First-principles data

PBEsol+DMFT gives ordered ZrHf₀.₇₅Ti₀.₂₅Ge (space group I4̄2m, tetragonal) (on the lattice of Zr4TiNb3Ge4) a maximum long-time d-shell magnetic moment in the paramagnetic phase of 0.279 Bohr magnetons, a highest instantaneous on-site magnetic moment of the d electrons of 1.653 Bohr magnetons and a m*/m_band of 1.068.
PBEsol+DMFT gives In₉Mo₂Nb (space group Fmmm, orthorhombic) a maximum long-time d-shell magnetic moment in the paramagnetic phase of 0.732 Bohr magnetons, a highest instantaneous on-site magnetic moment of the d electrons of 1.946 Bohr magnetons and a m*/m_band of 1.790.
PBEsol+DMFT gives Co₃InMn₂ (space group Cmmm, orthorhombic) a maximum long-time d-shell magnetic moment in the paramagnetic phase of 3.519 Bohr magnetons and a highest instantaneous on-site magnetic moment of the d electrons of 3.684 Bohr magnetons.
PBEsol+DMFT gives spinel MgO₄Ti₂ a maximum long-time d-shell magnetic moment in the paramagnetic phase of 0.396 Bohr magnetons, a highest instantaneous on-site magnetic moment of the d electrons of 1.347 Bohr magnetons and a m*/m_band of 1.731.
PBEsol+DMFT gives Ga₂LaMgNi₂ (space group P3̄m1, trigonal) (at 9 GPa) a maximum long-time d-shell magnetic moment in the paramagnetic phase of 0.039 Bohr magnetons, a highest instantaneous on-site magnetic moment of the d electrons of 0.958 Bohr magnetons and a m*/m_band of 1.119.
PBEsol+DMFT predicts that NOV (space group P2₁/c, monoclinic) has a maximum long-time d-shell magnetic moment in the paramagnetic phase of 0.000 Bohr magnetons and a highest instantaneous on-site magnetic moment of the d electrons of 1.510 Bohr magnetons.
PBEsol+DMFT gives nickel monoxide (space group P4₂/mmc, tetragonal) a maximum long-time d-shell magnetic moment in the paramagnetic phase of 1.805 Bohr magnetons and a highest instantaneous on-site magnetic moment of the d electrons of 1.860 Bohr magnetons.
PBEsol+DMFT predicts that Ge₂Ti₂VZr (space group P4̄m2, tetragonal) (-1% biaxial strain in the (001) plane) has a maximum long-time d-shell magnetic moment in the paramagnetic phase of 0.446 Bohr magnetons, a highest instantaneous on-site magnetic moment of the d electrons of 1.945 Bohr magnetons and a m*/m_band of 1.277.
PBEsol+DMFT predicts that orthorhombic NiGe (space group Pnma) has a maximum long-time d-shell magnetic moment in the paramagnetic phase of 0.028 Bohr magnetons, a highest instantaneous on-site magnetic moment of the d electrons of 0.986 Bohr magnetons and a m*/m_band of 1.157.
PBEsol+DMFT predicts that CuNi₂Pd (space group P2/m, monoclinic) has a maximum long-time d-shell magnetic moment in the paramagnetic phase of 0.578 Bohr magnetons, a highest instantaneous on-site magnetic moment of the d electrons of 1.037 Bohr magnetons and a m*/m_band of 3.004.
PBEsol+DMFT predicts that L10 AuPd (space group P4/mmm) has a maximum long-time d-shell magnetic moment in the paramagnetic phase of 0.043 Bohr magnetons, a highest instantaneous on-site magnetic moment of the d electrons of 0.647 Bohr magnetons and a m*/m_band of 1.056.
PBEsol+DMFT gives SrRu2Ga3 (space group P6/mmm) a maximum long-time d-shell magnetic moment in the paramagnetic phase of 0.188 Bohr magnetons, a highest instantaneous on-site magnetic moment of the d electrons of 1.453 Bohr magnetons and a m*/m_band of 1.243.